Mn migration by the vacancy mechanism in ZrSi2 (Cmcm) (on Zr's site, paired with a vacancy of Zr, axes c < a < b) was studied in PBEsol on r2SCAN geometries (remark: not checked against measurements), where its Eb(solute–vacancy), with Eb > 0 for attraction equals 0.16 eV.